Relaxed structures from a DFT study of Al(C2H5)3 adsorbed on Al-terminated γ-TiAl(110) precovered with 19.0 Ti per nm²

They can include metastable forms and reference structures, such as a clean host or a free molecule. Learned potentials proposed many of the starting structures, and made any amorphous part.

A slab (Al49C6H15Ti62), relaxed in rev-vdW-DF2 with the first 48 atoms held:
132
Lattice="12.1905 0 0 -4.0635 11.2331 0 0 0 30" pbc="T T F"
Al 0 1.404 6
Al 4.064 1.404 6
Al 8.127 1.404 6
Al 0 4.212 6
Al 4.064 4.212 6
Al 8.127 4.212 6
Al 0 7.021 6
Al 4.064 7.021 6
Al 8.127 7.021 6
Al 0 9.829 6
Al 4.064 9.829 6
Al 8.127 9.829 6
Ti 2.032 0 7.404
Ti 6.095 0 7.404
Ti 10.159 0 7.404
Ti 2.032 2.808 7.404
Ti 6.095 2.808 7.404
Ti 10.159 2.808 7.404
Ti -2.032 5.617 7.404
Ti 2.032 5.617 7.404
Ti 6.095 5.617 7.404
Ti -2.032 8.425 7.404
Ti 2.032 8.425 7.404
Ti 6.095 8.425 7.404
Al 0 1.404 8.808
Al 4.064 1.404 8.808
Al 8.127 1.404 8.808
Al 0 4.212 8.808
Al 4.064 4.212 8.808
Al 8.127 4.212 8.808
Al 0 7.021 8.808
Al 4.064 7.021 8.808
Al 8.127 7.021 8.808
Al 0 9.829 8.808
Al 4.064 9.829 8.808
Al 8.127 9.829 8.808
Ti 2.032 0 10.212
Ti 6.095 0 10.212
Ti 10.159 0 10.212
Ti 2.032 2.808 10.212
Ti 6.095 2.808 10.212
Ti 10.159 2.808 10.212
Ti -2.032 5.617 10.212
Ti 2.032 5.617 10.212
Ti 6.095 5.617 10.212
Ti -2.032 8.425 10.212
Ti 2.032 8.425 10.212
Ti 6.095 8.425 10.212
Al -0.008 1.394 11.613
Al 4.067 1.404 11.61
Al 8.133 1.398 11.606
Al -0.006 4.206 11.603
Al 4.067 4.213 11.611
Al 8.131 4.22 11.606
Al -0.004 7.027 11.601
Al 4.067 7.025 11.618
Al 8.126 7.032 11.619
Al -0.006 9.836 11.612
Al 4.075 9.819 11.62
Al 8.12 9.827 11.63
Ti 2.019 0.005 13.007
Ti 6.11 0.002 12.962
Ti 2.029 2.797 12.972
Ti 6.117 2.823 12.974
Ti 10.144 2.803 12.966
Ti -2.025 5.62 12.965
Ti 2.02 5.607 12.963
Ti 6.099 5.634 12.986
Ti -2.038 8.447 12.993
Ti 2.026 8.429 12.97
Ti 6.106 8.42 13.044
Ti 6.09 11.204 13.008
Al -0.039 1.371 14.438
Al 4.103 1.432 14.424
Al 8.137 1.397 14.436
Al -0.023 4.178 14.423
Al 4.064 4.215 14.442
Al 8.154 4.24 14.436
Al -0.004 7.021 14.399
Al 0.005 9.868 14.43
Al 4.029 7.03 14.471
Al 8.158 7.046 14.487
Al 4.055 9.793 14.479
Al 8.127 9.821 14.59
Ti 2.01 2.787 15.723
Ti 1.961 5.572 15.749
Ti 6.092 5.641 15.745
Ti 6.103 0.025 15.75
Ti 10.117 2.799 15.791
Ti 6.166 2.886 15.793
Ti -1.959 5.609 15.767
Ti 1.946 8.431 15.764
Ti -1.931 8.461 15.806
Ti 2.094 0.064 15.861
Ti 6.016 11.152 15.873
Ti 6.068 8.37 16.045
Ti 3.999 4.206 17.234
Ti 8.128 4.341 17.25
Ti 0.011 7.007 17.218
Ti -0.276 1.408 17.257
Ti 8.13 1.405 17.252
Ti 4.472 1.457 17.299
Ti 0.094 4.11 17.259
Ti 3.626 6.994 17.308
Ti 8.529 7.021 17.318
Ti 3.834 9.825 17.303
Ti 0.013 9.905 17.261
Ti 8.348 9.901 17.472
Ti 2.103 1.727 18.096
Ti 6.068 6.48 18.218
Al 6.021 9.126 18.747
H 9.37 0.913 19.137
H -2.686 9.027 19.162
H 7.998 11.157 19.174
H 3.292 9.918 19.357
H 7.579 0.994 19.47
C 4.361 10.188 19.594
C 7.647 10.173 19.639
C 8.535 0.482 19.745
H 4.521 5.955 19.821
C -3.297 9.383 20.043
H 6.982 6.821 20.235
C 6.08 7.492 20.226
H 7.111 10.548 20.526
C 4.83 6.699 20.611
H 8.634 8.467 20.593
H 4.465 9.711 20.585
H -2.585 9.971 20.644
H 3.956 7.355 20.739
H 8.734 0.813 20.777
H 6.312 8.231 21.01
H 4.957 6.096 21.525

A slab (Al49C6H15Ti62), relaxed in rev-vdW-DF2 with the first 48 atoms held:
132
Lattice="12.1905 0 0 -4.0635 11.2331 0 0 0 30" pbc="T T F"
Al 0 1.404 6
Al 4.064 1.404 6
Al 8.127 1.404 6
Al 0 4.212 6
Al 4.064 4.212 6
Al 8.127 4.212 6
Al 0 7.021 6
Al 4.064 7.021 6
Al 8.127 7.021 6
Al 0 9.829 6
Al 4.064 9.829 6
Al 8.127 9.829 6
Ti 2.032 0 7.404
Ti 6.095 0 7.404
Ti 10.159 0 7.404
Ti 2.032 2.808 7.404
Ti 6.095 2.808 7.404
Ti 10.159 2.808 7.404
Ti -2.032 5.617 7.404
Ti 2.032 5.617 7.404
Ti 6.095 5.617 7.404
Ti -2.032 8.425 7.404
Ti 2.032 8.425 7.404
Ti 6.095 8.425 7.404
Al 0 1.404 8.808
Al 4.064 1.404 8.808
Al 8.127 1.404 8.808
Al 0 4.212 8.808
Al 4.064 4.212 8.808
Al 8.127 4.212 8.808
Al 0 7.021 8.808
Al 4.064 7.021 8.808
Al 8.127 7.021 8.808
Al 0 9.829 8.808
Al 4.064 9.829 8.808
Al 8.127 9.829 8.808
Ti 2.032 0 10.212
Ti 6.095 0 10.212
Ti 10.159 0 10.212
Ti 2.032 2.808 10.212
Ti 6.095 2.808 10.212
Ti 10.159 2.808 10.212
Ti -2.032 5.617 10.212
Ti 2.032 5.617 10.212
Ti 6.095 5.617 10.212
Ti -2.032 8.425 10.212
Ti 2.032 8.425 10.212
Ti 6.095 8.425 10.212
Al -0.001 1.408 11.609
Al 4.072 1.414 11.603
Al 8.121 1.412 11.613
Al -0.009 4.206 11.614
Al 4.077 4.224 11.621
Al 8.122 4.215 11.629
Al -0.005 7.014 11.602
Al 4.071 7.015 11.62
Al 8.125 7.014 11.619
Al 0.001 9.827 11.598
Al 4.062 9.827 11.61
Al 8.128 9.829 11.61
Ti 2.044 0 12.962
Ti 6.09 0.003 12.96
Ti 10.156 0 12.973
Ti 2.045 2.815 12.966
Ti 6.097 2.838 13.005
Ti 10.141 2.801 13.009
Ti 2.026 5.612 12.975
Ti 6.113 5.626 13.044
Ti 10.148 5.598 12.993
Ti -2.034 8.427 12.967
Ti 2.03 8.426 12.965
Ti 6.098 8.416 12.99
Al 0.03 1.387 14.425
Al 4.083 1.432 14.42
Al 8.09 1.427 14.444
Al -0.008 4.175 14.439
Al -0.013 7.016 14.394
Al 0.006 9.836 14.395
Al 4.068 4.257 14.485
Al 4.041 7.011 14.486
Al 8.155 7.003 14.489
Al 4.032 9.831 14.453
Al 8.153 9.822 14.46
Al 8.13 4.218 14.581
Ti 2.041 2.798 15.748
Ti 1.952 8.443 15.749
Ti 6.093 8.435 15.746
Ti 6.082 11.218 15.7
Ti 6.026 0.015 15.775
Ti -1.95 5.58 15.811
Ti 1.94 5.622 15.763
Ti -1.949 8.43 15.761
Ti -1.945 11.215 15.753
Ti 10.206 2.728 15.882
Ti 6.038 2.898 15.874
Ti 6.113 5.683 16.056
Ti 4.073 1.418 17.232
Ti -0.001 7.026 17.204
Ti -0.007 9.839 17.235
Ti 0.428 1.332 17.299
Ti 7.846 1.353 17.256
Ti 0.014 4.122 17.263
Ti 3.837 4.267 17.301
Ti 3.615 7.075 17.32
Ti 8.51 7.071 17.328
Ti 7.895 9.825 17.316
Ti 4.291 9.862 17.295
Ti 8.32 4.137 17.472
Ti 10.225 0.974 18.097
Ti 6.071 7.587 18.236
Al 6.016 4.932 18.772
H 5.303 1.91 19.112
H 7.98 2.883 19.167
H 9.491 5.008 19.16
H 3.279 4.125 19.345
H 3.51 1.819 19.439
C 4.348 3.858 19.586
C 7.635 3.863 19.642
C 4.463 2.331 19.723
H 4.481 8.053 19.872
C 8.886 4.649 20.043
C 6.065 6.541 20.248
H 6.942 7.248 20.242
H 7.104 3.483 20.53
H 9.6 4.057 20.639
H 4.445 4.327 20.582
H 8.63 5.563 20.598
C 4.791 7.293 20.642
H 3.932 6.612 20.742
H 4.66 1.99 20.752
H 6.34 5.829 21.044
H 4.897 7.87 21.575

A slab (Al49C6H15Ti62), relaxed in rev-vdW-DF2 with the first 48 atoms held:
132
Lattice="12.1905 0 0 -4.0635 11.2331 0 0 0 30" pbc="T T F"
Al 0 1.404 6
Al 4.064 1.404 6
Al 8.127 1.404 6
Al 0 4.212 6
Al 4.064 4.212 6
Al 8.127 4.212 6
Al 0 7.021 6
Al 4.064 7.021 6
Al 8.127 7.021 6
Al 0 9.829 6
Al 4.064 9.829 6
Al 8.127 9.829 6
Ti 2.032 0 7.404
Ti 6.095 0 7.404
Ti 10.159 0 7.404
Ti 2.032 2.808 7.404
Ti 6.095 2.808 7.404
Ti 10.159 2.808 7.404
Ti -2.032 5.617 7.404
Ti 2.032 5.617 7.404
Ti 6.095 5.617 7.404
Ti -2.032 8.425 7.404
Ti 2.032 8.425 7.404
Ti 6.095 8.425 7.404
Al 0 1.404 8.808
Al 4.064 1.404 8.808
Al 8.127 1.404 8.808
Al 0 4.212 8.808
Al 4.064 4.212 8.808
Al 8.127 4.212 8.808
Al 0 7.021 8.808
Al 4.064 7.021 8.808
Al 8.127 7.021 8.808
Al 0 9.829 8.808
Al 4.064 9.829 8.808
Al 8.127 9.829 8.808
Ti 2.032 0 10.212
Ti 6.095 0 10.212
Ti 10.159 0 10.212
Ti 2.032 2.808 10.212
Ti 6.095 2.808 10.212
Ti 10.159 2.808 10.212
Ti -2.032 5.617 10.212
Ti 2.032 5.617 10.212
Ti 6.095 5.617 10.212
Ti -2.032 8.425 10.212
Ti 2.032 8.425 10.212
Ti 6.095 8.425 10.212
Al -0.002 1.404 11.625
Al 4.06 1.407 11.605
Al 8.13 1.399 11.602
Al -0.003 4.19 11.625
Al 4.059 4.215 11.609
Al 8.134 4.216 11.598
Al -0.002 7.009 11.609
Al 4.059 7.024 11.618
Al 8.134 7.039 11.608
Al -0.001 9.832 11.605
Al 4.065 9.82 11.615
Al 8.128 9.846 11.631
Ti 6.104 2.827 12.928
Ti 2.029 0.028 13.019
Ti 10.155 0.008 13.02
Ti 2.024 2.797 13.027
Ti 10.153 2.781 13.019
Ti 2.028 5.596 12.988
Ti 10.155 5.603 12.965
Ti 6.103 5.655 12.973
Ti -2.005 8.444 12.966
Ti 2.018 8.4 12.987
Ti 6.09 8.44 13.004
Ti 2.034 11.202 12.951
Al 4.162 1.407 14.37
Al 8.026 1.385 14.377
Al -0.024 4.155 14.441
Al 4.114 4.277 14.418
Al 8.1 4.26 14.389
Al -0.025 6.998 14.436
Al 8.184 7.051 14.398
Al 0.028 9.795 14.431
Al 4.039 7.028 14.511
Al 4.018 9.75 14.456
Al 8.145 9.896 14.461
Al -0.015 1.436 15.083
Ti 6.11 2.878 15.74
Ti 2.269 0.042 15.774
Ti 2.312 2.824 15.803
Ti 9.851 2.795 15.806
Ti 1.948 5.558 15.778
Ti 10.168 5.57 15.776
Ti 6.177 5.691 15.767
Ti 6.227 8.42 15.817
Ti -2.033 8.463 15.778
Ti 2.024 11.164 15.796
Ti 5.84 11.22 15.778
Ti 1.946 8.383 15.892
Ti 4.284 1.438 17.195
Ti -0.055 3.864 17.187
Ti -0.045 6.953 17.24
Ti 8.029 10.084 17.226
Ti 7.867 1.381 17.28
Ti 4.282 4.326 17.253
Ti 7.989 4.295 17.288
Ti 8.466 7.076 17.297
Ti 4.307 9.647 17.347
Ti 3.615 6.975 17.427
Ti -0.131 9.812 17.355
Ti 1.263 1.401 17.728
Ti 10.931 1.411 17.708
Ti 6.086 6.908 18.126
Al 2.104 8.921 18.654
H 0.813 5.697 18.841
H 6.57 0.776 19.046
H 0.181 10.826 19.198
H -0.613 9.224 19.299
H 3.014 6.318 19.405
H 4.707 9.984 19.409
H 8.316 1.036 19.5
C 0.358 9.758 19.543
C 3.604 10.157 19.562
C 7.402 0.425 19.715
C 0.89 6.389 19.727
H 0.015 7.073 19.739
C 2.248 7.104 19.666
H 3.455 9.651 20.535
H 0.759 5.721 20.595
H 7.101 0.734 20.73
H 2.569 7.399 20.684
C 0.449 9.783 21.07
H 1.312 10.372 21.412
H 0.565 8.767 21.476
H -0.454 10.22 21.527

A slab (Al49C6H15Ti62), relaxed in rev-vdW-DF2 with the first 48 atoms held:
132
Lattice="12.1905 0 0 -4.0635 11.2331 0 0 0 30" pbc="T T F"
Al 0 1.404 6
Al 4.064 1.404 6
Al 8.127 1.404 6
Al 0 4.212 6
Al 4.064 4.212 6
Al 8.127 4.212 6
Al 0 7.021 6
Al 4.064 7.021 6
Al 8.127 7.021 6
Al 0 9.829 6
Al 4.064 9.829 6
Al 8.127 9.829 6
Ti 2.032 0 7.404
Ti 6.095 0 7.404
Ti 10.159 0 7.404
Ti 2.032 2.808 7.404
Ti 6.095 2.808 7.404
Ti 10.159 2.808 7.404
Ti -2.032 5.617 7.404
Ti 2.032 5.617 7.404
Ti 6.095 5.617 7.404
Ti -2.032 8.425 7.404
Ti 2.032 8.425 7.404
Ti 6.095 8.425 7.404
Al 0 1.404 8.808
Al 4.064 1.404 8.808
Al 8.127 1.404 8.808
Al 0 4.212 8.808
Al 4.064 4.212 8.808
Al 8.127 4.212 8.808
Al 0 7.021 8.808
Al 4.064 7.021 8.808
Al 8.127 7.021 8.808
Al 0 9.829 8.808
Al 4.064 9.829 8.808
Al 8.127 9.829 8.808
Ti 2.032 0 10.212
Ti 6.095 0 10.212
Ti 10.159 0 10.212
Ti 2.032 2.808 10.212
Ti 6.095 2.808 10.212
Ti 10.159 2.808 10.212
Ti -2.032 5.617 10.212
Ti 2.032 5.617 10.212
Ti 6.095 5.617 10.212
Ti -2.032 8.425 10.212
Ti 2.032 8.425 10.212
Ti 6.095 8.425 10.212
Al 0.002 1.399 11.61
Al 4.069 1.398 11.614
Al 8.119 1.395 11.602
Al -0.001 4.212 11.607
Al 4.066 4.215 11.611
Al 8.126 4.215 11.598
Al 0.002 7.029 11.618
Al 4.057 7.027 11.62
Al 8.132 7.029 11.602
Al 0.006 9.828 11.629
Al 4.05 9.817 11.621
Al 8.136 9.835 11.615
Ti 2.051 0.009 13.012
Ti 2.036 2.809 12.976
Ti 6.101 2.809 12.963
Ti 10.147 2.808 12.96
Ti -2.03 5.615 12.962
Ti 2.029 5.625 12.983
Ti 6.098 5.617 12.967
Ti -2.02 8.446 12.993
Ti 2.014 8.415 13.044
Ti 6.099 8.43 12.978
Ti 2.028 11.206 13.004
Ti 6.081 11.226 12.966
Al -0.029 1.419 14.425
Al 4.101 1.389 14.449
Al 8.109 1.376 14.418
Al 8.126 4.207 14.392
Al 8.143 7.03 14.395
Al 8.137 9.866 14.443
Al -0.031 4.216 14.45
Al 4.093 4.212 14.464
Al -0.031 7.043 14.483
Al 4.082 7.03 14.494
Al 4.055 9.784 14.486
Al 0 9.829 14.578
Ti 2.036 2.825 15.709
Ti 2.009 5.607 15.729
Ti 6.189 5.598 15.748
Ti 10.15 0.006 15.751
Ti 6.177 2.799 15.777
Ti 10.075 2.823 15.751
Ti 10.082 5.614 15.756
Ti 6.184 8.419 15.769
Ti -2.107 8.468 15.81
Ti 1.991 0.084 15.89
Ti 2.082 11.157 15.869
Ti 2.004 8.365 16.067
Ti 8.123 1.39 17.231
Ti 8.148 4.204 17.235
Ti 8.131 7.017 17.202
Ti -0.418 1.472 17.294
Ti 4.359 1.476 17.264
Ti 0.22 4.21 17.312
Ti 3.824 4.212 17.316
Ti 4.505 6.949 17.328
Ti -0.356 6.966 17.32
Ti 4.264 9.78 17.295
Ti 8.12 9.917 17.265
Ti -0.139 9.926 17.474
Ti 1.98 1.828 18.107
Ti 2.06 6.381 18.229
Al 2.135 9.037 18.828
H 6.893 0.853 19.086
H -1.336 8.99 19.102
H 0.205 11.088 19.21
H 4.875 9.907 19.307
H 8.675 0.978 19.462
C 3.808 10.153 19.578
C 7.726 0.446 19.716
C 0.52 10.093 19.677
C -0.742 9.297 20.012
H 2.982 6.646 20.074
H 1.176 6.723 20.105
C 2.11 7.358 20.215
H -0.502 8.351 20.52
H 3.757 9.69 20.577
H -1.465 9.858 20.627
H 1.015 10.455 20.593
H 7.489 0.773 20.741
C 2.169 7.797 21.68
H 3.136 8.264 21.919
H 1.382 8.527 21.924
H 2.048 6.943 22.367

A slab (Al49C6H15Ti62), relaxed in rev-vdW-DF2 with the first 48 atoms held:
132
Lattice="12.1905 0 0 -4.0635 11.2331 0 0 0 30" pbc="T T F"
Al 0 1.404 6
Al 4.064 1.404 6
Al 8.127 1.404 6
Al 0 4.212 6
Al 4.064 4.212 6
Al 8.127 4.212 6
Al 0 7.021 6
Al 4.064 7.021 6
Al 8.127 7.021 6
Al 0 9.829 6
Al 4.064 9.829 6
Al 8.127 9.829 6
Ti 2.032 0 7.404
Ti 6.095 0 7.404
Ti 10.159 0 7.404
Ti 2.032 2.808 7.404
Ti 6.095 2.808 7.404
Ti 10.159 2.808 7.404
Ti -2.032 5.617 7.404
Ti 2.032 5.617 7.404
Ti 6.095 5.617 7.404
Ti -2.032 8.425 7.404
Ti 2.032 8.425 7.404
Ti 6.095 8.425 7.404
Al 0 1.404 8.808
Al 4.064 1.404 8.808
Al 8.127 1.404 8.808
Al 0 4.212 8.808
Al 4.064 4.212 8.808
Al 8.127 4.212 8.808
Al 0 7.021 8.808
Al 4.064 7.021 8.808
Al 8.127 7.021 8.808
Al 0 9.829 8.808
Al 4.064 9.829 8.808
Al 8.127 9.829 8.808
Ti 2.032 0 10.212
Ti 6.095 0 10.212
Ti 10.159 0 10.212
Ti 2.032 2.808 10.212
Ti 6.095 2.808 10.212
Ti 10.159 2.808 10.212
Ti -2.032 5.617 10.212
Ti 2.032 5.617 10.212
Ti 6.095 5.617 10.212
Ti -2.032 8.425 10.212
Ti 2.032 8.425 10.212
Ti 6.095 8.425 10.212
Al -0.002 1.403 11.62
Al 4.063 1.402 11.608
Al 8.129 1.395 11.607
Al -0.004 4.21 11.615
Al 4.066 4.216 11.607
Al 8.129 4.209 11.604
Al -0.006 7.022 11.611
Al 4.066 7.03 11.615
Al 8.13 7.026 11.604
Al -0.006 9.829 11.618
Al 4.064 9.822 11.622
Al 8.132 9.84 11.618
Ti 2.04 0.013 13.01
Ti 2.031 2.812 12.983
Ti 6.103 2.808 12.963
Ti 10.148 2.802 12.99
Ti 2.029 5.623 12.977
Ti 6.102 5.62 12.963
Ti 10.152 5.602 12.974
Ti -2.037 8.439 12.978
Ti 2.015 8.42 13.006
Ti 6.118 8.444 12.994
Ti 2.034 11.216 12.976
Ti 6.096 11.227 12.992
Al 4.094 1.41 14.421
Al 8.112 1.367 14.445
Al 4.099 4.229 14.441
Al 8.116 4.213 14.41
Al -0.05 7.008 14.438
Al 4.096 7.046 14.443
Al 8.136 7.029 14.416
Al -0.015 1.413 14.469
Al -0.026 4.199 14.492
Al -0.029 9.825 14.479
Al 4.057 9.805 14.501
Al 8.154 9.869 14.495
Ti 2.085 2.844 15.72
Ti 2.054 5.638 15.712
Ti 6.151 2.815 15.756
Ti 10.023 2.787 15.791
Ti 6.147 5.626 15.772
Ti 10.087 5.582 15.783
Ti -2.051 8.448 15.799
Ti 1.955 8.37 15.847
Ti 6.169 8.451 15.811
Ti 1.999 11.178 15.769
Ti 6.122 11.228 15.848
Ti 2.092 0.081 15.902
Ti 8.083 4.207 17.228
Ti 8.15 6.974 17.187
Ti 8.005 1.243 17.297
Ti 4.439 1.461 17.298
Ti 0.426 4.283 17.344
Ti 3.78 4.263 17.324
Ti -0.38 6.985 17.312
Ti 4.428 7.052 17.297
Ti -0.01 9.816 17.315
Ti 3.807 9.82 17.327
Ti -0.315 1.576 17.355
Ti 8.175 9.847 17.373
Ti 2.123 1.831 18.115
Ti 2.064 6.759 18.108
Al 6.128 11.12 18.568
H 7.421 8.7 18.857
H 7.201 1.972 19.034
H 11.223 2.515 19.047
H 3.352 10.257 19.384
C 4.066 11.123 19.407
C 7.312 9.629 19.511
C 10.955 1.561 19.607
C 7.374 1.162 19.819
H 8.336 9.996 19.76
H 6.346 0.936 20.141
H 10.015 1.912 20.072
H 0.754 0.935 20.324
H 4.705 10.847 20.272
H 5.686 8.597 20.525
H 7.887 1.694 20.634
C -0.191 1.359 20.715
C 6.644 9.084 20.776
H 0.06 2.305 21.224
H 7.271 8.335 21.288
H 11.647 0.652 21.483
H 6.433 9.882 21.506

A slab (Al48Ti62), relaxed in rev-vdW-DF2 with the first 48 atoms held:
110
Lattice="12.1905 0 0 -4.0635 11.2331 0 0 0 30" pbc="T T F"
Al 0 1.404 6
Al 4.064 1.404 6
Al 8.127 1.404 6
Al 0 4.212 6
Al 4.064 4.212 6
Al 8.127 4.212 6
Al 0 7.021 6
Al 4.064 7.021 6
Al 8.127 7.021 6
Al 0 9.829 6
Al 4.064 9.829 6
Al 8.127 9.829 6
Ti 2.032 0 7.404
Ti 6.095 0 7.404
Ti 10.159 0 7.404
Ti 2.032 2.808 7.404
Ti 6.095 2.808 7.404
Ti 10.159 2.808 7.404
Ti -2.032 5.617 7.404
Ti 2.032 5.617 7.404
Ti 6.095 5.617 7.404
Ti -2.032 8.425 7.404
Ti 2.032 8.425 7.404
Ti 6.095 8.425 7.404
Al 0 1.404 8.808
Al 4.064 1.404 8.808
Al 8.127 1.404 8.808
Al 0 4.212 8.808
Al 4.064 4.212 8.808
Al 8.127 4.212 8.808
Al 0 7.021 8.808
Al 4.064 7.021 8.808
Al 8.127 7.021 8.808
Al 0 9.829 8.808
Al 4.064 9.829 8.808
Al 8.127 9.829 8.808
Ti 2.032 0 10.212
Ti 6.095 0 10.212
Ti 10.159 0 10.212
Ti 2.032 2.808 10.212
Ti 6.095 2.808 10.212
Ti 10.159 2.808 10.212
Ti -2.032 5.617 10.212
Ti 2.032 5.617 10.212
Ti 6.095 5.617 10.212
Ti -2.032 8.425 10.212
Ti 2.032 8.425 10.212
Ti 6.095 8.425 10.212
Al 0 1.407 11.615
Al 4.066 1.41 11.603
Al 8.124 1.407 11.613
Al -0.004 4.204 11.616
Al 4.068 4.221 11.617
Al 8.127 4.213 11.621
Al -0.003 7.016 11.604
Al 4.063 7.018 11.616
Al 8.13 7.018 11.613
Al 0 9.829 11.603
Al 4.062 9.828 11.613
Al 8.128 9.831 11.613
Ti 2.038 -0.001 12.972
Ti 10.156 0.001 12.986
Ti 2.043 2.817 12.981
Ti 6.092 2.825 12.981
Ti 10.149 2.799 13.006
Ti 2.02 5.609 12.982
Ti 6.105 5.627 13.007
Ti 10.161 5.601 12.981
Ti -2.028 8.431 12.969
Ti 2.025 8.427 12.972
Ti 6.099 8.425 12.986
Ti 2.027 11.228 12.969
Al 0.029 1.407 14.45
Al 4.073 1.419 14.417
Al 8.089 1.409 14.446
Al -0.01 7.008 14.417
Al 8.165 7.018 14.447
Al 0 9.831 14.412
Al -0.005 4.179 14.471
Al 4.069 4.248 14.471
Al 8.126 4.213 14.5
Al 4.035 7.019 14.45
Al 4.036 9.826 14.472
Al 8.155 9.833 14.472
Ti 6.105 8.432 15.736
Ti 6.085 11.229 15.736
Ti 6.025 -0.001 15.779
Ti 2.083 2.824 15.795
Ti 6.061 2.858 15.796
Ti -1.998 5.569 15.797
Ti 1.982 5.606 15.795
Ti -1.962 8.43 15.779
Ti 1.953 8.431 15.772
Ti -1.955 11.231 15.773
Ti 10.139 2.752 15.867
Ti 6.114 5.677 15.869
Ti 4.072 1.419 17.209
Ti -0.009 7.01 17.209
Ti 0 9.831 17.245
Ti 0.383 1.359 17.304
Ti 7.756 1.372 17.311
Ti -0.071 4.122 17.284
Ti 8.13 4.212 17.314
Ti 4.134 4.306 17.284
Ti 3.684 7.073 17.305
Ti 8.499 7.058 17.312
Ti 4.371 9.831 17.333
Ti 7.823 9.832 17.331
Ti 10.155 1.11 18.12
Ti 6.1 7.321 18.12
